{"formula": "monoclinic HfO2", "sg": "P21/c", "case": "Na on Hf's site, net spin 2 μB at charge +1 and 1 μB at charge 0", "xc": "DD-r2SCAN", "remark": "the same atoms are lower as another defect; the host also self-traps holes; such values missed their lab check", "vertical photoionization energy (hole release from charge +1) [eV]": 2.69}
{"formula": "α-quartz silica", "sg": "#154", "case": "N interstitial defect, net magnetization 1 μB (q = -2), 0 μB (q = -3), metastable geometry for q = -2", "xc": "DFT (r2SCAN)", "remark": "one charge is never the lowest (negative U); an unsure charge correction; such energies were too low in their lab check", "vertical photoionization energy (electron release from charge -3) [eV]": 3.35, "vertical emission energy if radiative (hole capture at charge -3) [eV]": 3.25}
{"formula": "β-silicon nitride", "case": "N-site Sb, 3-fold Si-coordinated N site, mean distance 1.74 Å, total magnetic moment 0 μB for q = -2 and 1 μB for q = -3", "xc": "hybrid DFT (HSE06)", "remark": "it has rearranged away from the named sites; one charge is never the lowest (negative U); such energies were too low in their lab check", "vertical photoionization energy (electron release from charge -3) [eV]": 1.64, "vertical emission energy if radiative (hole capture at charge -3) [eV]": 4.12}